Crystal & Case & Method & Remark & Result \\
\hline
the reaction CH3N(CH3)CHC(CH3)(O)O* → CH3N(CH)CH3* + CH3C(O)O* on Cu(111) & - & optB88-vdW//rev-vdW-DF2 & not checked against measurements & reaction energy at infinite separation of the adsorbed species -0.50 eV \\
the reaction CHCHCHCH(C)O* + O* → CHCCHCH(C)O* + OH* on Mo(111) & - & RPBE//rev-vdW-DF2 & not checked against measurements & reaction energy at infinite separation of the adsorbed species 0.50 eV \\
α-AlF3(01-12) with one added AlF3 unit & ligand transfer F* + SiCl4 → Cl* + SiFCl3, which hands Cl to the added Al atom (originally bonded to 5 F), 1.92 nm² cell & HSE06-D3(BJ)//r2SCAN+rVV10 & not checked against measurements; the product has a lower form & ΔE (separated reactants → separated products) 0.69 eV; desorption energy (E$_{des}$) of the gas-phase product 1.11 eV \\
bare TiN(100) surface & reaction [C4H7O]* + Mo(PhEt)2 → [C4H7O]Mo(PhEt)* + PhEt (Mo(PhEt)2 = bis(ethylbenzene)molybdenum) at a full inhibitor layer of butanal (bound by butanal → C4H7O* + ½ H2; 5.6 per nm²), less one molecule per cell,, lateral cell area: 1.78 nm² & optB88-vdW//r2SCAN+rVV10 & not checked against measurements & reaction energy between isolated reactants and isolated products 1.14 eV \\
Pt(111) whose terrace holds 0.9 Cl atoms per nm² & etch step *PtCl2 + *Cl → PtCl3(g) (the Pt is an adatom, and takes Cl from the terrace), lateral cell area of 1.07 nm² & r2SCAN+rVV10 & not checked against measurements; its electronic state is in doubt; the open-shell product is less sure & net reaction energy after product desorption 4.45 eV; desorption energy (E$_{des}$) of the gas-phase product 4.33 eV \\
reaction Rh(CH$_3$CH(CH$_2$)CH$_3$)* → Rh* + CH$_3$CH(CH$_2$)CH$_3$* on Al/Rh-terminated RhAl(110) & - & optB88-vdW//rev-vdW-DF2 & this method puts whole depositions too far uphill & reaction energy at infinite separation of the adsorbed species 0.40 eV \\
Si(100)-(2×1), with one F on each dimer atom & etch step (*Ge)(*Si)(*SiF)SiF → the surface without it + SiF2(g) (SiF2 leaving, with its neighbour's F; Ge in place of one of the site's Si neighbours), 1.18 nm² cell & HSE06-D3(BJ)//r2SCAN+rVV10 & r2SCAN+rVV10 missed its lab check on desorption; for the first to leave a perfect terrace & net reaction energy after product desorption 4.77 eV \\
low-k organosilicate glass (SiCOH) with a 2:3 CH3:Si ratio (Si$_{27}$C$_{18}$O$_{45}$H$_{54}$ supercell) & reaction Si-CH3 + H2S → Si-SH + CH4 of one molecule with one Si-CH3 bond, attack on Si bonded to 3 O and 1 C, cleaving one 1.84 Å bond to C that carries 3 H and 1 Si, at 109°, 112° and 112° to that bond, site chosen for low TS energy & rev-vdW-DF2 on r2SCAN+rVV10 geometries & the same calculation in r2SCAN+rVV10 missed its lab check on reaction energies; the glass is a bond-switching model & net reaction energy (zero at infinitely separated molecule and glass, byproduct evolved as free gas, exothermic negative) -0.69 eV \\
ligand detachment from adsorbed Ir(cyclo[C(CHCH$_3$)CHCHCHCH])(cod) to form Ir(cod)* and cyclo[C(CHCH$_3$)CHCHCHCH]* on Ir(111) & cod: 1,5-cyclooctadiene & rev-vdW-DF2 & this method puts whole depositions too far uphill & reaction energy at infinite separation of the adsorbed species -0.49 eV \\
cyclo[C(C(C)(CH$_3$))CHCHC(CH$_2$)CHCH]* + O* → cyclo[C(C(C)(CH$_3$))CHCHC(CH)CHCH]* + OH* on Ru(10$\bar{1}$1) & - & rev-vdW-DF2 & not checked against measurements & reaction energy at infinite separation of the adsorbed species 0.51 eV \\
dissociation of adsorbed AlH(CH$_3$)Br into adsorbed Al(CH$_3$)Br and H on the Al/Sc-terminated Al$_3$Sc(111) surface & - & r2SCAN+rVV10//rev-vdW-DF2 & this method puts whole depositions too far uphill & reaction energy at infinite separation of the adsorbed species -0.41 eV \\
CoHCl* + H* -> CoCl* + H$_2$* on Co (0001) & - & r2SCAN+rVV10//rev-vdW-DF2 & this method puts whole depositions too far uphill & reaction energy at infinite separation of the adsorbed species 0.67 eV \\
the reaction Al(acac)I* → AlI* + acac* on Al/Ir-terminated IrAl(110) & acac: acetylacetonate & RPBE//rev-vdW-DF2 & this method puts whole depositions too far uphill & reaction energy at infinite separation of the adsorbed species 0.67 eV \\
silicon oxycarbide (amorphous, 9 at% C, 0 at% H, model formula Si$_{42}$C$_{10}$O$_{64}$) & reaction Si-C + H2O → Si-OH + H-C of one molecule with one Si-C bond, Si–C 1.89 Å, one bond taken as typical, target Si linked to 2 O and 2 C, outgoing C linked to 4 Si at 84°/103°/112° to the bond & r2SCAN on r2SCAN+rVV10 geometries & the same calculation in r2SCAN+rVV10 missed its lab check on reaction energies; the glass is a bond-switching model & overall reaction energy from the free gas molecule and guest-free glass to the product (negative if downhill) -0.06 eV \\
otherwise H-terminated Ge(001)-(2×1) & reaction SiH3* → SiH* + H2(g) (elimination from an adsorbed fragment; the group's H leaves with one of its own H atoms) at the two atoms of one dimer (Ge-SiH3 and Ge-H), 2.56 nm² slab cell & rev-vdW-DF2//r2SCAN+rVV10 & not checked against measurements & energy of reaction to the separated products 1.75 eV; ΔE$_r$ to the adsorbed product state, prior to desorption 1.71 eV; E$_{des}$ of the gaseous product 0.04 eV \\
(CH3)2NNH2* dissociation into N(CH3)2* and NH2* on W(110) & - & optB88-vdW//rev-vdW-DF2 & not checked against measurements & reaction energy at infinite separation of the adsorbed species -2.40 eV \\
reaction Nb(N(CH3)2)5* → Nb(CH3NCH2)(N(CH3)2)4* + H* on Si-terminated NbSi2(10-12) & - & optB88-vdW//rev-vdW-DF2 & this method puts whole depositions too far uphill & reaction energy at infinite separation of the adsorbed species -0.70 eV \\
amorphous SiO2 with 4.1 OH per nm² & reaction O-[C4H12NSi]* + Hf(MeCp)2Me(OMe) → O-Hf(MeCp)2(OMe)* + [C4H12NSi]Me (Hf(MeCp)2Me(OMe) = methoxo(methyl)bis(methylcyclopentadienyl)hafnium) at a full inhibitor layer of bis(dimethylamino)dimethylsilane (bound by SiMe2(NMe2)2 + H* → SiC4H12N* + C2H7N; 2.1 per nm²), less one molecule per cell,, 1.45 nm² cell & optB88-vdW//r2SCAN+rVV10 & not checked against measurements; one patch of a glass that a learned potential made; the reference layer relaxed to a lower form; the slab has a lower form & energy of the adsorbed products relative to the separated reactants -0.43 eV; reaction energy between isolated reactants and isolated products -0.34 eV \\
formation of cyclo[CH(SiCl$_2$)CHCHCHCH]* and Cl* from cyclo[CH(SiCl$_3$)CHCHCHCH]* on the CoSi$_2$(110) facet with Co/Si termination & - & r2SCAN+rVV10//rev-vdW-DF2 & not checked against measurements & reaction energy at infinite separation of the adsorbed species -0.94 eV \\
decomposition of surface-bound HCOO to surface-bound HCO and oxygen adatom on Ni(111) & - & r2SCAN+rVV10//rev-vdW-DF2 & not checked against measurements & reaction energy at infinite separation of the adsorbed species 0.49 eV \\
dissociation of adsorbed Al(C$_2$H$_5$)$_2$F into adsorbed Al(C$_2$H$_5$)$_2$ and F on the Al/Co-terminated CoAl(110) surface & - & r2SCAN+rVV10//rev-vdW-DF2 & this method puts whole depositions too far uphill; the slab's lower magnetic state isn't used & reaction energy at infinite separation of the adsorbed species 0.53 eV \\
otherwise clean Si(001)-2×1 & reaction CH3* + H* → CH4(g) (recombinative desorption) at the two atoms of one dimer (Si-CH3 and Ge-H), 2.36 nm² cell & RPBE//r2SCAN+rVV10 & not checked against measurements; other bonds change too; the surface rearranged as it relaxed & energy of reaction to the separated products 0.79 eV; ΔE$_r$ to the adsorbed product state, prior to desorption 0.88 eV; E$_{des}$ of the gaseous product -0.09 eV \\
the reaction NH3* + O* → NH2* + OH* on Al-terminated θ-CuAl2(001) & - & RPBE//rev-vdW-DF2 & not checked against measurements & reaction energy at infinite separation of the adsorbed species 0.36 eV \\
surface decomposition of CH$_3$N* to CH$_2$N* + H* on the Si termination of tetragonal-phase MoSi$_2$(112) & - & RPBE//rev-vdW-DF2 & not checked against measurements & reaction energy at infinite separation of the adsorbed species 0.22 eV \\
amorphous Al2O3 with 7.2 OH per nm² & reaction [C8H17S]* + Mo(CO)6 → [C8H17S]Mo(CO)5* + CO at a full inhibitor layer of 1-octanethiol (bound by OctSH + OH* → C8H17S* + H2O; 4.5 per nm²), 1.11 nm² cell & r2SCAN+rVV10 & not checked against measurements; one patch of a glass that a learned potential made; the separated products may be too high; the slab has a lower form & reaction energy between isolated reactants and isolated products 1.68 eV \\
amorphous Si3N4 with 4.3 NH2 and 4.3 NH per nm² & reaction NH2* + CF3COOH → O2CCF3* + NH3, 1.16 nm² cell & ωB97M-V//r2SCAN+rVV10 & not checked against measurements; its edge-sharing tetrahedra may be unusually reactive; one patch of a glass that a learned potential made; the slab has a lower form & energy of the adsorbed products relative to the separated reactants -1.30 eV; reaction energy between isolated reactants and isolated products -0.81 eV; product desorption energy 0.49 eV \\
the reaction AlFI* → AlI* + F* on Al-terminated Al3Ti(110) & - & optB88-vdW//rev-vdW-DF2 & this method puts whole depositions too far uphill & reaction energy at infinite separation of the adsorbed species 0.48 eV \\
cyclo[C(CH$_2$)CCHCHCH]* → cyclo[C(CH$_2$)CCCHCH]* + H* on the Sc/Si-terminated ScSi(010) surface (axes c < a < b) & - & r2SCAN+rVV10//rev-vdW-DF2 & not checked against measurements & reaction energy at infinite separation of the adsorbed species 0.16 eV \\
CHNH(ads) → CNH(ads) + H(ads) on Si-terminated Mo$_5$Si$_3$(110) & - & r2SCAN+rVV10//rev-vdW-DF2 & not checked against measurements & reaction energy at infinite separation of the adsorbed species 0.39 eV \\
the reaction Ru(dmbd)(CO)2* → Ru(CO)2* + dmbd* on Al-terminated RuAl(100) & dmbd: 2,3-dimethylbutadiene & RPBE//rev-vdW-DF2 & this method puts whole depositions too far uphill & reaction energy at infinite separation of the adsorbed species -0.93 eV \\
TaI(ads) + H(ads) → Ta(ads) + HI(ads) on Al-terminated Al$_3$Ta(110) & - & optB88-vdW//rev-vdW-DF2 & this method puts whole depositions too far uphill & reaction energy at infinite separation of the adsorbed species 2.08 eV \\
H-saturated 4H-SiC(000$\bar{1}$) with single-bilayer steps & reaction H* + H* → H2(g) (recombinative desorption) at two neighbouring atoms of a step's edge (Si-H and Si-H), 2.62 nm² slab cell & ωB97M-V//r2SCAN+rVV10 & not checked against measurements; a structure isn't fully relaxed; its electronic state is in doubt & energy of reaction to the separated products 3.63 eV; E$_{des}$ of the gaseous product 0.04 eV \\